When [RhCl(CO)₂]2 + N₂H₄ thermal ALD of Rh on an Rh(211) substrate (doses: 10 Pa for 2 s then 100 Pa for 10 s, with 5 s purges) is calculated with a mean-field microkinetic model on r2SCAN+rVV10//rev-vdW-DF2 (worse than guessing on published processes) (remark: this model missed its lab check; every site acts as a step edge in the model; the model has no sink for the precursor's carbon, so any that stays limits growth; the slab's lower magnetic state isn't used; self-limited growth), the net growth per cycle (GPC) of Rh at 100 °C is 7.0 atoms/nm² and the net growth per cycle (GPC) of Rh at 200 °C is 3.7 atoms/nm².